Calculated properties

An O atom (bonded to 3 In and 1 Zn; 2.88 Å from the defect) at interstitial H (charge -1; as H on metal; nearest metals In at 1.8 Å, Zn at 2.3 Å, Zn at 2.6 Å, Zn at 2.7 Å and In at 3.2 Å) in a-In-Zn-O (cation ratio In:Zn = 1:1) was studied in HSE06 on r²SCAN geometries (remark: such values missed their lab check; a learned potential made the glass; usually not the lowest form at this charge), where its C_Q(¹⁷O) equals -2.50 MHz.
Within LDA, polar orthorhombic (Pca21) Hf0.5Zr0.5O2 with Ge on 6.25% of the cation sites ((111) film at +1% biaxial strain, one quasi-random Hf15Zr15Ge2O64 cell, uniform polarization reversal with oxygen crossing the cation planes, through Pbcm) (remark: the same calculation in r2SCAN+rVV10 missed its lab check; real films switch at far lower fields) is found to have an ideal coercive field from the steepest point of the switching energy profile, forward of 17.3 MV/cm and a theoretical intrinsic coercivity from the steepest slope of the polarization-reversal path, backward of 20.0 MV/cm.
a freestanding rutile-type TiO2 (P42/mnm) nanosheet with (001) faces and a thickness of 10 cation layers (2×2 lateral supercell (A = 84 Å²), top and bottom surfaces each carrying 4 HCl) was studied in PBEsol on r²SCAN+rVV10 geometries (remark: not checked against measurements; these methods wrongly put other TiO2 phases below rutile), where its energy with respect to bulk rutile (P42/mnm) and gas-phase HCl at 0 K equals 36.4 meV per cation.
Within HSE06 on r²SCAN geometries, an H atom (neighbours Ga at 1.66 Å (which has 3 O), In at 2.04 Å (4 O); nearest O at 2.69 and 2.80 Å) at an O vacancy holding two H (charge +2; as one H on metal and a hydroxyl; the missing O was bonded to 1 In, 1 Ga and 1 Zn; nearest metals In at 2.0 Å, Ga at 2.0 Å, Zn at 2.5 Å, Zn at 2.9 Å and Ga at 2.9 Å) in a-InGaZnO4 (cooling rate 3 K/ps) (remark: such values missed their lab check, which had only other elements; a learned potential made the glass) is found to have a nuclear quadrupole coupling constant C_Q of ²H of 0.080 MHz and an EFG asymmetry parameter η of 0.04.
Within DD-RSH-CAM, a Si_Se center in 2H-MoSe2 is found to have a charge-state transition level (−1/0) referenced to the VBM of 0.65 eV and a charge-state transition level (−1/0) under the CBM of 0.73 eV.
Within ωB97M-V//ωB97X-D3(BJ), the gas-phase dissociative ionization e⁻ + PdMe2 → PdMe⁺ + CH3 + 2 e⁻ (remark: not checked against measurements) is found to have a 0 K thermochemical limit for the reaction of 9.84 eV.
Within LC-ωPBE-D3(BJ)/SMD//B3LYP-D4, the aqueous cleavage of the Ge-Si bond of GeH(SiH3)(OH)-SiH3 (a cluster model of SiGe) by water (3 further explicit waters, in pure water, an alternative to the lowest path found, direct path with no adduct) (remark: this method missed its lab check; rough, as a constrained structure stands in for a saddle; ωB97M-V's barriers for Ge and SiGe are far above those from measured etch rates) is found to have a ΔG‡ at 25 °C (maximum rise in G from the reactants or any prior minimum) of 178.5 kJ/mol.
Cr-doped tetragonal (P42/nmc) HfO2 with Cr on 12.5% of cation sites and compensating vacancies on 3.12% of O sites (fully relaxed, single Hf28Cr4O62 SQS) was studied in PBEsol (remark: not checked against measurements; the tetragonal cell is distorted, and is tetragonal only on average; the gap is narrow, which makes responses unsure), where its average high-frequency dielectric constant ε∞ equals 5.42.
An Al atom (in C4H10AlO4; bonded to O and C, and to 2 O of the surface) of the adsorbed product of the step O-AlMe(OiPr)* + O3 → O-Al(OiPr)(CH2-OOOH)* (earlier: AlMe2(OiPr) monomer binds at O-H and loses Me as CH4) on α-cristobalite SiO2(101) surface with 4.9 single silanol groups per nm² (areal coverage of 0.61 per square nanometer) was studied in r²SCAN ΔSCF on r²SCAN+rVV10 geometries (remark: its lab check passed, but had no case like this; its calibration, in a metal, may not carry over; the product may have lower forms), where its Al 2p3/2 core-electron binding energy (CEBE) from the adsorbate-free substrate's vacuum level on a scale anchored to one measured line equals 79.71 eV.
The reaction Si-CH3 + H2 → Si-H + CH4 of one molecule with one Si-CH3 bond in hydrogenated amorphous silicon carbonitride (SiCN:H) with 39% H (modelled as Si36N22C28H54) (mean over 3 typical bonds) was studied in r²SCAN on r²SCAN+rVV10 geometries (remark: the same calculation in r2SCAN+rVV10 missed its lab check on reaction energies; the glass is a bond-switching model), where its reaction energy ΔE (from the isolated molecule and bare glass, byproduct released as gas, negative if favorable) equals -0.38 eV.
Within rev-vdW-DF2, a single C adatom on clean TiN(100) (remark: the same calculation in r2SCAN+rVV10 missed its lab check on barriers) is found to have a ΔE_hop, easy direction of 1.383 eV.
the gas-phase abstraction MoO2Cl2 + SiH3 → MoO2Cl + SiH3Cl was studied in CCSD(T)//ωB97X-D3(BJ) (remark: the same calculation in ωB97M-V missed its lab check on transition metals' reaction enthalpies), where its ΔHr(T = 298 K) equals -44.1 kJ/mol.
gaseous GeH3(SiH3) (name: (silyl)germane) was studied in ωB97X-D3(BJ), where its zero point energy (ZPE) equals 1.313 eV, its minimum harmonic frequency ω_min equals 124 1/cm and its max. harmonic vib. freq. equals 2252 1/cm.
wurtzite AlN:O with 6.25% anion-site substitution and 2.08% of cation sites vacant for charge compensation (stress-free Al47N45O3 supercell, coherent polarization reversal via the layered hexagonal structure) was studied in r²SCAN+rVV10, where its Psp (half the switching charge along c) equals 130.8 μC/cm2, its average anion displacement relative to the cations equals 1.168 Å and its mean effective charge of an anion over its switching displacement equals -2.89 e.
Within PBEsol, perovskite SrHfO3 ((111) film at -2% biaxial strain, space group P21/c, pseudocubic axes a ≤ b ≤ c) (remark: not checked against measurements) is found to have a lattice constant a of 4.030 Å, a cell length b of 4.046 Å, a c-axis length of 4.046 Å, a V_cell/Z of 65.91 Å^3, an average bond angle at anions shared by neighboring octahedra of 155.4 degrees and a maximum absolute deviation of the lattice angles α, β, γ from 90° of 1.6 degrees.
The reaction Hf(NMe2)4 → C8H23HfN4* + H* (by C-H scission; Hf(NMe2)4 = tetrakis(dimethylamido)hafnium) at a full inhibitor layer of bis(dimethylamino)dimethylsilane (bound by SiMe2(NMe2)2 → SiC6H17N2* + ½ H2; 2.0 per nm²) on clean Mo(110) surface (1.54 nm² supercell, gas pressure 10 Pa) was studied in transition-state theory on rev-vdW-DF2//r²SCAN+rVV10 (remark: not checked against measurements; a product has no bond to the surface, and might desorb; an unconfirmed saddle; assumes that the H is carried off; the inhibitors move aside, over an unknown barrier; with estimated vibrations), where its log10 of the net rate per site in s⁻¹ at 150 °C, ignoring competing reactions equals -18.5, its log10 of the net rate per site in s⁻¹ at 250 °C, ignoring competing reactions equals -16.1 and its log10 of the net rate per site in s⁻¹ at 350 °C, ignoring competing reactions equals -14.5.
three-coordinate N bonded to three Si atoms in place of a dangling-bond Si near the Al2O3/Si(001) boundary (0.9 Å deep in Si, interface 1, top Al2O3/Si(001) interface) was studied in HISS (remark: one site in one model; one charge is only metastable; the same calculation in HSE06 missed its lab check), where its ε(0/-1) − E_VBM, Si equals 1.97 eV, its ε(0/-2) − E_VBM, Si equals 1.78 eV and its ε(-1/-2) − E_VBM, Si equals 1.58 eV.
the gas-phase dissociative ionization e⁻ + AlH3(NEtMe2) → AlH2(NEtMe2) + H⁺ + 2 e⁻ was studied in CCSD(T)//ωB97X-D3(BJ) (remark: not checked against measurements), where its 0 K thermochemical limit for the reaction equals 17.35 eV.
Within r²SCAN, cleavage on the (311) plane of CaF2 [Fm-3m] (fluorite-type structure) (remark: this method missed its lab check; leaves out plastic flow and lattice trapping) is found to have a minimum Griffith mode-I fracture toughness over crack-front directions of 0.454 MPa m^0.5 and a maximum Griffith mode-I fracture toughness over crack-front directions of 0.46 MPa m^0.5.
Within PBEsol, Mg at the Σ5 (001) twist GB in fcc Cu (area per solute atom of 0.64 nm²) (remark: the same calculation in r2SCAN missed its lab check) is found to have a solute binding energy at the most stable site relative to a substitutional site in bulk Cu, negative if bound of -0.50 eV.
Within transition-state theory on rev-vdW-DF2//r²SCAN+rVV10, the reaction BuSH → SBu* + H* (by S-H scission; BuSH = butanethiol) on a-HfO2 (6.7 OH/nm²) (1.19 nm² supercell, gas pressure 10 Pa) (remark: this method missed its lab check on sticking probabilities; one patch of a glass that a learned potential made; with estimated vibrations) is found to have a log10[k(250 °C)/s⁻¹] for the adsorbed precursor state reacting of 10.5.
gaseous MoH(CO)2 (name: dicarbonylhydridomolybdenum) was studied in binary-encounter-Bethe (BEB) theory on Hartree-Fock orbitals with an ωB97M-V threshold (remark: not checked against measurements; Hartree-Fock's electronic state may differ from DFT's), where its σ_ion (total, electron impact, 8 eV) equals 0.0226 Å², its σ_ion (total, electron impact, 10 eV) equals 0.452 Å², its σ_ion (total, electron impact, 12 eV) equals 1.26 Å², its σ_ion (total, electron impact, 15 eV) equals 2.54 Å², its σ_ion (total, electron impact, 20 eV) equals 4.71 Å² and its σ_ion (total, electron impact, 30 eV) equals 8.09 Å².
Within PBEsol ΔSCF on r²SCAN geometries, C on N's site next to interstitial H in β-Si3N4 [P63/m] (charge 0, on the N site with 3 Si at 1.73 to 1.74 Å, atom: C with 1 H at 1.11 Å and 3 Si at 1.82 Å, part of the defect) (remark: such values missed their lab check) is found to have a C 1s XPS chemical shift vs. C on the Si site (q = 0) of -6.03 eV.
O at an interstitial site in amorphous In-Ga-Zn oxide (In:Ga:Zn = 1:2:1 at. ratio) (at a site where it rests at charge 0 as a peroxide ion, with O bonded to Zn at 2.00 Å, Zn at 2.03 Å, Zn at 2.14 Å, and O bonded to Ga at 2.03 Å) was studied in HSE06 (relaxed in HSE06) (remark: a learned potential made the glass; not checked against measurements, and a related check on crystals missed; the RPA puts such levels lower in energy; one site in one model), where its charge-state transition level (−2/0) under the CBM equals 1.07 eV.